When a single Ru adatom on Cu(100) with Ti in a quarter of its top layer is calculated with transition-state theory on r²SCAN+rVV10 with PBEsol's prefactor (remark: not checked against measurements; the adatom is metastable, as it's lower once it enters or rearranges the surface; the program warned about an electronic state; the added element's arrangement is assumed), the hopping rate per path in the easiest direction at 25 °C is 3.2e-08 s⁻¹, the hopping rate per path in the easiest direction at 100 °C is 0.00041 s⁻¹, the hopping rate per path in the easiest direction at 250 °C is 20 s⁻¹ and the hopping rate per path in the easiest direction at 400 °C is 7900 s⁻¹.
When one Au adatom on TiN(111) fully covered with NH at the bulk-continuation N sites is calculated with transition-state theory on rev-vdW-DF2 with r²SCAN+rVV10's prefactor (remark: the same calculation in r2SCAN+rVV10 missed its lab check on barriers; an idealized termination; only a scale, as the barrier is under 3 kT), the hopping rate per path in the easiest direction at 25 °C is 2.4e+11 s⁻¹, the hopping rate per path in the easiest direction at 100 °C is 2.9e+11 s⁻¹, the hopping rate per path in the easiest direction at 250 °C is 3.5e+11 s⁻¹ and the hopping rate per path in the easiest direction at 400 °C is 3.9e+11 s⁻¹.
We ran transition-state theory on RPBE with r²SCAN+rVV10's prefactor on a single Mo adatom on W(110) with Ni in a quarter of its top layer (remark: not checked against measurements; the added element's arrangement is assumed) and found that its hopping rate per path in the easiest direction at 25 °C is 1.7e-06 s⁻¹, its hopping rate per path in the easiest direction at 100 °C is 0.0079 s⁻¹, its hopping rate per path in the easiest direction at 250 °C is 120 s⁻¹ and its hopping rate per path in the easiest direction at 400 °C is 26000 s⁻¹.
When a single Ru adatom on Ta(110) with Zr in a quarter of its top layer is calculated with transition-state theory on RPBE with r²SCAN+rVV10's prefactor (remark: not checked against measurements; the added element's arrangement is assumed), the hopping rate per path in the easiest direction at 25 °C is 6.8e-10 s⁻¹, the hopping rate per path in the easiest direction at 100 °C is 1.5e-05 s⁻¹, the hopping rate per path in the easiest direction at 250 °C is 1.3 s⁻¹ and the hopping rate per path in the easiest direction at 400 °C is 730 s⁻¹.
We ran transition-state theory on RPBE with r²SCAN+rVV10's prefactor on one adsorbed Bi atom on an Mo(110) substrate (remark: the same calculation in r2SCAN+rVV10 missed its lab check on barriers) and found that its hopping rate per path in the easiest direction at 25 °C is 28000 s⁻¹, its hopping rate per path in the easiest direction at 100 °C is 990000 s⁻¹, its hopping rate per path in the easiest direction at 250 °C is 5.7e+07 s⁻¹ and its hopping rate per path in the easiest direction at 400 °C is 5.4e+08 s⁻¹.
When an individual Ru adatom on a one-atom-thick Pt overlayer lattice-matched to its Ru(0001) substrate is calculated with transition-state theory on RPBE with r²SCAN+rVV10's prefactor (remark: not checked against measurements; the added element's arrangement is assumed), the hopping rate per path in the easiest direction at 25 °C is 1e+10 s⁻¹ and the hopping rate per path in the easiest direction at 100 °C is 2.9e+10 s⁻¹.
When an isolated Cu adatom on clean Ta-terminated θ-TaN(0001) is calculated with transition-state theory on rev-vdW-DF2 (remark: the same calculation in r2SCAN+rVV10 missed its lab check on barriers; only a scale, as the barrier is under 3 kT), the hopping rate per path in the easiest direction at 400 °C is 1e+11 s⁻¹.
We ran transition-state theory on rev-vdW-DF2 with r²SCAN+rVV10's prefactor on a single Ir adatom on bare W-terminated WC(0001) (remark: the same calculation in r2SCAN+rVV10 missed its lab check on barriers) and found that its hopping rate per path in the easiest direction at 25 °C is 0.040 s⁻¹, its hopping rate per path in the easiest direction at 100 °C is 24 s⁻¹, its hopping rate per path in the easiest direction at 250 °C is 35000 s⁻¹ and its hopping rate per path in the easiest direction at 400 °C is 2e+06 s⁻¹.
When a single Mo adatom on monolayer MoS2 is calculated with transition-state theory on rev-vdW-DF2 with r²SCAN+rVV10's prefactor (remark: the same calculation in r2SCAN+rVV10 missed its lab check on barriers; assumes that the spin changes freely along the path; functionals disagree on its spin), the hopping rate per path in the easiest direction at 25 °C is 140 s⁻¹, the hopping rate per path in the easiest direction at 100 °C is 17000 s⁻¹, the hopping rate per path in the easiest direction at 250 °C is 4e+06 s⁻¹ and the hopping rate per path in the easiest direction at 400 °C is 8.3e+07 s⁻¹.
When a single Nb adatom on the Nb(110) surface is calculated with transition-state theory on RPBE with r²SCAN+rVV10's prefactor (remark: the same calculation in r2SCAN+rVV10 missed its lab check on barriers; functionals disagree on its spin), the hopping rate per path in the easiest direction at 25 °C is 5.4e+07 s⁻¹, the hopping rate per path in the easiest direction at 100 °C is 4.4e+08 s⁻¹, the hopping rate per path in the easiest direction at 250 °C is 4.7e+09 s⁻¹ and the hopping rate per path in the easiest direction at 400 °C is 1.8e+10 s⁻¹.
When one adsorbed Al atom on an Ir(111) substrate is calculated with transition-state theory on RPBE with r²SCAN+rVV10's prefactor (remark: the same calculation in r2SCAN+rVV10 missed its lab check on barriers), the hopping rate per path in the easiest direction at 25 °C is 7.4e+08 s⁻¹, the hopping rate per path in the easiest direction at 100 °C is 4.3e+09 s⁻¹, the hopping rate per path in the easiest direction at 250 °C is 3.2e+10 s⁻¹ and the hopping rate per path in the easiest direction at 400 °C is 9.8e+10 s⁻¹.
We ran transition-state theory on HSE06//r²SCAN+rVV10 with r²SCAN+rVV10's prefactor on Al/H/Si(100)-(2×1) (single Al adatom, one H per dimer atom) (remark: the same calculation in r2SCAN+rVV10 missed its lab check on barriers; may depend on the cell and k-mesh) and found that its hopping rate per path in the easiest direction at 25 °C is 5.3e+10 s⁻¹ and its hopping rate per path in the easiest direction at 100 °C is 1.2e+11 s⁻¹.